Simulation summary

r2SCAN+rVV10//rev-vdW-DF2 gives the reaction CH3CHCH* → CH3CCH* + H* on Cu(111) (remark: the same calculation in rev-vdW-DF2 missed its lab check) a reaction barrier measured from the adsorbed reactant of 0.77 eV.

optB88-vdW//rev-vdW-DF2 predicts that the surface reaction cyclo[CCCHCHCHCH](a) → CHCHCHCHCC(a) on the Mo(111) facet (remark: the same calculation in rev-vdW-DF2 missed its lab check) has a reaction barrier measured from the adsorbed reactant of 0.71 eV.

RPBE//rev-vdW-DF2 predicts that the reaction AlH2(Cp)* → AlH(Cp)* + H* on Al/Ir-terminated IrAl(110) (remark: a bond is so stretched that an adsorbate may be little more than its pieces; the saddle has no imaginary mode on a rigid slab) has a reaction barrier measured from the adsorbed reactant of 0.24 eV.

r2SCAN+rVV10//rev-vdW-DF2 predicts that the surface reaction CH3(ads) → CH2(ads) + H(ads) on ScSi(010) with mixed Sc/Si termination (c < a < b) (remark: the same calculation in rev-vdW-DF2 missed its lab check; the program warned about an electronic state) has a reaction barrier measured from the adsorbed reactant of 1.73 eV.

rev-vdW-DF2 predicts that CH2OH(a) → CHOH(a) + H(a) on the Ru(0001) surface with a preadsorbed oxygen density of 3.9 atoms/nm² (periodic surface cell of 1.02 square nanometres) (remark: this method missed its lab check on clean surfaces' barriers) has a reaction barrier measured from the adsorbed reactant of 0.44 eV, a reverse barrier referenced to the products adsorbed separately of 0.63 eV and an ETS(covered) − ETS(clean), both relative to the gas phase of 0.34 eV.

optB88-vdW//rev-vdW-DF2 predicts that the reaction RhCp(CO)2* → Rh(cyclo[CCHCHCHCH])(CO)2* + H* on Rh(111) precovered with 5.1 H per nm² (periodic surface cell of 1.57 square nanometres) (remark: the same calculation in rev-vdW-DF2 missed its lab check on clean surfaces' barriers) has a reaction barrier measured from the adsorbed reactant of 0.82 eV, an apparent activation barrier, referenced to the gas-phase reactant of -2.31 eV and an ETS(covered) − ETS(clean), both relative to the gas phase of 0.12 eV.

optB88-vdW//rev-vdW-DF2 predicts that SiClF* → SiF* + Cl* on the Si-terminated TaSi2(10-12) surface (remark: the same calculation in rev-vdW-DF2 missed its lab check; the saddle is mainly another motion than the bond's breaking) has a reaction barrier measured from the adsorbed reactant of 0.33 eV.

RPBE//rev-vdW-DF2 gives the reaction Al(C2H5)2(acac)* → Al(C2H5)(acac)* + C2H5* on Al-terminated θ-CuAl2(001) (acac: acetylacetonate) a reaction barrier measured from the adsorbed reactant of 0.77 eV and an apparent activation barrier, referenced to the gas-phase reactant of 0.59 eV.